DFT results

antipolar orthorhombic (Pbca) HfO2 with Mg on 3.12% of the cation sites and compensating vacancies on 1.56% of the O sites, clamped to the polar phase's (111) plane at -3% biaxial strain, in its own lowest orientation, one quasi-random Hf31MgO63 cell by DFT (PBEsol) (remark: not checked against measurements) => min(apc, bpc, cpc) 4.945 Å, bpc (apc ≤ bpc ≤ cpc) 5.009 Å, length of the longest pseudocubic cell edge 5.156 Å
amorphous indium-gallium oxide (3:1 In:Ga), Ga atom (bonded to 4 O; 3.44 Å from the defect) at interstitial H (charge +1; as a hydroxyl; nearest metals In at 2.4 Å, Ga at 2.6 Å, In at 2.7 Å, In at 2.9 Å and Ga at 3.2 Å) by LAK on r2SCAN geometries (remark: such values missed their lab check; a learned potential made the glass) => ⁷¹Ga NMR quadrupolar coupling parameter C_Q 17.7 MHz
reaction Mo((CH3)3CN)2(CH3NCH2)(N(CH3)2)* → Mo((CH3)3CN)2(N(CH3)2)* + CH3NCH2* on Mo(321) by rev-vdW-DF2 => stretched Mo-N bond length in the TS geometry (bond breaking) 2.81 Å, ν_imag of the transition state (magnitude, slab frozen) 102 cm-1, Bader charge on the adsorbate in the transition state (net) -1.96 e, ZPE correction to the forward barrier -0.01 eV
*AlClF → *AlCl + *F on the Al/Ir-terminated IrAl(110) facet by optB88-vdW//rev-vdW-DF2 (remark: this method puts whole depositions too far uphill) => energy change of the surface reaction, each species adsorbed on its own 0.81 eV
(-111) facet of monoclinic HfO2 hydroxylated to 2.3 terminal and 2.3 bridging OH sites per nm², band of the rock of CH3 bonded to Si (the higher in wavenumber of 2 such; 3 modes per cell) at the reacting site after the step O-H* + SiMe2(NMe2)2 → O-SiMe2(NMe2)* + HNMe2, 1.3 nm² cell by DFT (PBEsol) (remark: not checked against measurements; the product may have lower forms; rough, from few k-points) => integrated IR absorption intensity per cell, summed over both in-plane polarisations 320 km/mol
low-cristobalite SiO2(101) (NH2 coverage: 4.9 nm⁻²), band of the N-H stretch of NH2 bonded to Hf and Si (the lower in wavenumber of 2 such; one mode per cell) at the reacting site after the step N-H* + HfCl4 → N-HfCl3* + HCl, 1.6 nm² cell by r2SCAN+rVV10 (remark: one of several forms of this termination; the product may have lower forms) => d_avg of the bonds involved in the stretching mode 1.023 Å, longitudinal interatomic force constant (Cartesian IFC) of the bond 38.3 eV/Å²
amorphous 5:1:3 indium-gallium-zinc oxide, O atom (bonded to 4 In at 2.18 to 2.33 Å), defect-free, quenched sample 4 by HSE06 on r2SCAN geometries (remark: such values missed their lab check; a learned potential made the glass) => C_Q(¹⁷O) 2.30 MHz
dissociation step *CCHCHCCCH2CH2CO → *CCH2CH2CO + *CCHCHC on the (0001) facet of Ru by rev-vdW-DF2 (remark: this method missed its lab check) => ETS − EIS, with the adsorbed reactant as initial state 0.56 eV
rutile GeO2 (No. 136), antimony atom occupying a germanium lattice site (Sb_Ge), charge +1, no free-carrier scattering, 1e20 defects/cm³, averaged over directions by PBEsol (partly with r2SCAN force constants) + T-matrix and Boltzmann transport (remark: the same calculation in r2SCAN missed its lab check on dopants that give free carriers; the defect's scattering is probably a little low) => LTC at room temperature with the defect modelled solely by changes in interatomic force constants 43.0 W/m-K
cubic Al (No. 225), freestanding 2.96-nm-thick (110)-oriented thin film, 21 atomic layers, 300 K, current along [001] by r2SCAN meta-GGA (remark: not checked against measurements) => ballistic conductance per unit width at E − EF = -0.2 eV 44.5 G₀/nm, ballistic conductance per unit width at E − EF = -0.1 eV 46.6 G₀/nm, ballistic conductance per unit width at E − EF = +0.1 eV 44.3 G₀/nm, ballistic conductance per unit width at E − EF = +0.2 eV 43.7 G₀/nm
gaseous Fe(Me-amd)3, Me-amd: N,N'-dimethylacetamidinato by PBE0-D3(BJ) (remark: a ground state's spin is unsure) => permanent dipole moment 0.04 D, energy of the highest occupied molecular orbital -5.18 eV, calculated HOMO–LUMO gap 3.88 eV, ZPE 1026.5 kJ mol⁻¹, standard entropy S° at 298 K 778 J/(mol K), calculated harmonic wavenumber of the strongest IR absorption band 1607 cm-1
reaction SiCl* + H* → HCl* + Si* on Mo/Si-terminated tetragonal MoSi2(110) by r2SCAN+rVV10//rev-vdW-DF2 (remark: the same calculation in rev-vdW-DF2 missed its lab check; only an estimate, as no saddle converged) => activation energy relative to the separately adsorbed reactants 1.27 eV
attack by HF(aq) on the SiON model cluster Si(OSiH3)(NH2)2-NHSiH3 with rupture of the Si–N bond, 3 further explicit waters, etchant at 1 mol/L, associative path by PBE0-D3(BJ)/SMD//B3LYP-D4 (remark: this method missed its lab check) => Gibbs free energy of the reactant complex relative to the separated reactants at 25 °C 5.3 kJ mol⁻¹, first transition-state free energy referenced to the reactants at infinite separation (silicon–fluorine bond formation, 25 °C) 17.5 kJ mol⁻¹, relative free energy ΔG of the adduct IM1 at 25 °C (separated reactants taken as zero) -37.3 kJ mol⁻¹, TS2 free energy at 25 °C referenced to infinitely separated reactants (Si-O bond forming, 2 H transfers) 24.5 kJ mol⁻¹, free energy of intermediate 2 (an adduct) with respect to the isolated reactants at 25 °C -55.4 kJ mol⁻¹, Gibbs free energy change for forming the third intermediate (adduct) from the isolated reactants at 25 °C -20.6 kJ mol⁻¹
Br⁻ production by DEA to gas-phase RhClBr with RhCl as the neutral fragment by PBE0-D3(BJ)//ωB97X-D3(BJ) (remark: not checked against measurements) => thermochemical onset at 0 K -0.54 eV
individual Cu atom on an uncovered AlN(10-10) substrate by DFT (PBEsol) (remark: the same calculation in r2SCAN+rVV10 missed its lab check on metal adatoms) => adatom adsorption energy, E_ads = E(slab+atom) − E(slab) − E(atom) -2.392 eV
NiAl(110) (clean surface), surface Ni atom (bonded to 6 Al and 4 Ni, and to Si of the adsorbate; 0.1 Å below the adsorbate-free surface's top heavy atom) beside reacted SiMe2Cl2 (split into C2H6ClSi (on Al and Ni) and Cl (on Al and Ni)), coverage 1.08 per nm² by PBEsol ΔSCF on r2SCAN+rVV10 geometries (remark: its lab check passed, but had no case like this; other products may be lower) => binding energy Eb of the nickel 2p3/2 level with respect to the Fermi energy after calibration to one experimental line 853.33 eV, EB(Ni 2p3/2) − EB(substrate Ni 2p3/2) 0.46 eV
C11b MoSi2(110) / about 5 Å of melt-quenched TiN / C11b MoSi2(110) junction, the lowest in energy of 3 small samples, listed from the bottom up, close-packed rows parallel by RPBE (remark: the same calculation in r2SCAN missed its lab check; a learned potential made the glass; the film has reacted with the leads) => rigid work of separation at the weakest rigid cut 2.44 J/m^2, relaxed work of separation at the weakest rigid cut 1.64 J/m^2, rigid work of separation (between the lower MoSi2 and the TiN) 2.85 J/m², rigid work of separation (between the TiN and the upper MoSi2) 2.68 J/m²
amorphous indium-gallium oxide (1:2 In:Ga), Ga atom (bonded to 4 O at 1.81 to 1.88 Å) (the higher in coupling of 2 such), defect-free, quenched sample 1 by r2SCAN with semicore states (remark: such values missed their lab check; a learned potential made the glass) => ⁷¹Ga NMR quadrupolar coupling parameter C_Q -12.5 MHz
A15 GeMo3 (No. 223), (111) top surface, current along [10-1], single crystal with fully diffuse surfaces by r2SCAN + a Boltzmann size-effect model (remark: not checked against measurements; its bulk resistivity comes from a calculation that missed its lab check) => resistivity of a 5 nm wide square wire at 295 K 32.7 micro-ohm cm, resistivity of a 10 nm wide square wire at 295 K 23.6 micro-ohm cm, resistivity of a 20 nm wide square wire at 295 K 19.1 micro-ohm cm
low-density non-crystalline InGaZnO4 (mass density 5.24 g/cm³), O atom (bonded to 1 In, 2 Ga and 1 Zn; 3.27 Å from the defect) at interstitial H (charge -1; as H on metal; nearest metals Ga at 1.5 Å, Zn at 2.7 Å, Ga at 2.8 Å, Ga at 3.0 Å and In at 3.0 Å) by r2SCAN meta-GGA (remark: such values missed their lab check; a learned potential made the glass; usually not the lowest form at this charge) => C_Q(¹⁷O) 4.64 MHz, electric field gradient asymmetry parameter 0.55
H-terminated Si(100)-(2×1), one H per surface dimer atom, SnCl4 adsorbed, 1.18 nm² cell by rev-vdW-DF2//r2SCAN+rVV10 (remark: not checked against measurements) => energy change on adsorption of the intact molecule (negative if bound) -0.36 eV
Si-terminated HfSi(210) (lattice constants b < c < a) with adsorbed CH4 by rev-vdW-DF2 (remark: this method missed its lab check) => E_ads (negative if bound) -0.30 eV
potassium interstitial in amorphous Ta36Si14N50, relaxed from the largest voids, mean over sites by PBEsol on r2SCAN geometries (remark: the same calculation in r2SCAN missed its lab check; a learned potential made the glass; the glass settled further at some sites; single hops understate the barrier to diffusion) => single-hop diffusion barrier, easiest hop 2.27 eV, E_sol(TS) of the lowest-barrier hop, ref. bulk K 3.11 eV
the reaction CH2NH* → CH2N* + H* on Si-terminated MnP-type RhSi(011) (axes b < a < c) by harmonic transition-state theory on rev-vdW-DF2 (remark: this method missed its lab check on barriers) => base-10 logarithm of the forward reaction rate constant in s⁻¹ at 200 °C 5.1, base-10 logarithm of the forward reaction rate constant in s⁻¹ at 300 °C 6.8, base-10 logarithm of the forward reaction rate constant in s⁻¹ at 400 °C 7.9, 300 °C reverse rate constant per site at unit coverages, log10(k/s⁻¹) 7.2, log10 of the fraction of gas-phase collisions with the surface that lead to reaction at 300 °C 0.0